| Compound | Space group | Method | Remark | Effective mass of electrons [mₑ] |
|---|---|---|---|---|
| K2Na2SiO4 | No. 12 | TASK | - | 0.66 |
| ScInS2 | No. 194 | N12 | doubtful | 0.43 |
| CaTeF6 | No. 225 | DFT (PBEsol) | - | 1.12 |
| Cs2Rb4OTe2 | No. 12 | DFT (r2SCAN) | - | 0.32 |
| CuIn4AlTe8 | No. 111 | HISS+SOC | doubtful | 0.19 |
| MgZnSe2 | No. 51 | HLE17 | - | 0.17 |
| Sr2ZrTiO6 | No. 12 | DFT (PBEsol) | - | 0.70 |
| AlGaSi2O6 | No. 157 | r2SCAN+D3(BJ)-ATM | - | 1.10 |